DFT-r2SCAN gives TaVIr10 (space group Imm2) (+3.6% biaxial strain in the (001) plane) a longest distance from Ta to its first shell of neighbours of 2.915 Å and a strain normal to the (001) plane of -2.619 %. DFT-r2SCAN gives Al$_{5}$PtCo$_{2}$ (space group I4/mmm) a volume of 13.1 Å³ per atom. MACE-MPA-0 (machine-learned potential) gives Pd$_{5}$AuSn$_{4}$ (space group Immm) (remark: without LO-TO splitting) a top optical phonon of 196 cm⁻¹. PET-MAD-S 1.6 (machine-learned potential) gives Ti$_{6}$CuTe$_{2}$ (space group P-62m) a lowest optical phonon at the zone centre (negative if imaginary) of 109.6 cm⁻¹. DFT (LDA) predicts that C$_{2}$N$_{2}$O$_{6}$S$_{2}$ (space group C2/c) (remark: doubtful) has a hole mass (harmonic mean over directions) of 6.062 m_e. DFT-PBEsol gives ordered IrGa$_{0.2}$Al$_{0.8}$ (space group P4/mmm) a density of states within about 0.2 eV of the Fermi level of 0.354 states/eV per atom, a shear modulus (Hill average) of 95.14 GPa, a Young's modulus (Hill average) of 252.8 GPa, an elastic constant C11 of 329.3 GPa, an elastic constant C12 of 211.0 GPa and an elastic constant C13 of 195.1 GPa. N12 gives SrMnBi$_{2}$ (space group I-4m2) (at 6 GPa) a net moment of 0.00 μB per atom. DFT-HSE06 predicts that In$_{2}$Au$_{4}$SbBi (space group Cccm) has a theoretical band gap of 0.00 eV. revTPSS predicts that Si2PN3 (space group P21) has a hole mass (harmonic mean over directions) of 0.773 m_e and a median energy of the optical transitions of 6.234 eV. DFT-HSE06 predicts that Hf3MoC4 (space group I4/mmm) has an energy of formation of -0.73 eV per atom. SOGGA11 gives Rh$_{4}$CoNiAl$_{6}$ (space group C2/m) a volume of 13.1 Å³ per atom. HSE06+D3(BJ) predicts that Mg4S2I3Br (space group Cm) (remark: doubtful) has a mean electron mass of 0.40 electron masses. DFT-PBEsol gives spinel copper thiochromite (started as I41/amd) a lattice constant a of 9.684 Å, a density of 4.327 g/cm³, a mean distance to the nearest neighbour of 2.259 Å and a shortest distance from Cu to another atom of 2.223 Å. In experiments on it, a = 9.82 Å (spinel). optB88-vdW gives antimony sesquioxide (space group P2$_{1}$/c) (remark: doubtful: it relaxed to a cell whose proportions differ from the given one's by over 8%) an energy of formation of -1.40 eV per atom. In experiments on Sb2O3 (phase not stated), the formation enthalpy is -163 kcal/mol (calorimetry). DFT-PBEsol predicts that BeCd2Te2Se (space group Cm) has a lowest optical phonon at the zone centre (negative if imaginary) of 24.72 cm⁻¹. DFT-PBEsol predicts that LaAu$_{2}$Si$_{2}$ (space group P4/nmm) (on the lattice of UAu2Si2) has a density of states within about 0.2 eV of the Fermi level of 0.285 states/eV per atom.